amorphous ternary oxide containing gallium and zinc in a mole ratio of 2 to 1, O atom (bonded to 3 Ga at 1.83 to 1.98 Å), defect-free, melt-quenched sample 5 by DFT (r2SCAN) (remark: such values missed their lab check; a learned potential made the glass) => quadrupole coupling C_Q of ¹⁷O 4.53 MHz, field-gradient asymmetry η 0.82
amorphous 1:3:6 indium-gallium-zinc oxide, O atom (bonded to 1 In, 1 Ga and 1 Zn; 3.53 Å from the defect) at an O vacancy holding one H (charge +1; as H on metal; the missing O was bonded to 3 In and 1 Zn; nearest metals In at 2.2 Å, In at 2.5 Å, Zn at 2.5 Å, In at 2.5 Å and In at 3.0 Å) by LAK on r2SCAN geometries (remark: such values missed their lab check; a learned potential made the glass) => quadrupole coupling C_Q of ¹⁷O 4.57 MHz